DFT results

Compound  Space group  Theory  Magnetic moment [μ_B/atom]  measured
MnAu2Zn  P4/mmm  r2SCAN  0.00  MnAu2Zn (B2, Pm-3m): saturation moment per atom 1.15 μB
Zr$_3$NbCu$_2$  P4/mmm  r2SCAN  0.00  -
K$_2$NaMnCl$_6$  I4/m  r²SCAN+U+rVV10  0.40  -
Ni3Ru2Pt4  C2/m  r2SCAN  0.52  -
LiAc$_4$RhO$_8$  Cmmm  r2SCAN  0.00  -
RbCo2SnCl8  R-3  r²SCAN+U+rVV10  0.42  -
Mn$_2$ScO$_4$  Imma  r²SCAN+U  0.00  -
Rb2UBr5  Pnma  r²SCAN+U  0.38  -
Cs4Cu3F10  C2/m  r²SCAN+U  0.00  -
Ni$_7$Ir  Fm$\bar{3}$m  r2SCAN  0.76  -
Fe$_{10}$O$_{11}$F$_9$  P1  r²SCAN+U  0.00  -
Mn$_4$GaSiC$_2$  P$\bar{6}$m2  r2SCAN  0.00  -
Bi2MnF8  C2/m  r²SCAN+U  0.00  -
CsCuAm$_2$Se$_4$  Cmcm  r²SCAN+rVV10  1.50  -
NpRu$_2$RhB$_2$  Cmmm  r2SCAN  0.58  -
BaFe(BO3)2  P-1  r²SCAN+U  0.00  -